Crystal  Symmetry  Case  Functional  Remark  Calculated E$_{g}$ [eV]
Ti$_{2}$ZnAl$_{3}$  -  film with its surfaces parallel to the (100) planes, about 8 Å thick (on the ordered crystal's own axes), with Ga for the outermost Al  HSE06  -  0.00
Sb$_{8}$SeS$_{5}$Te$_{6}$  Cm  -  HSE06+D3(BJ)  -  0.61
Cs4Pb2Cl4IBr3  Amm2  -  WC  -  2.46
YbBr$_{2}$  Pnnm  -  sX-LDA  4f levels left out  5.25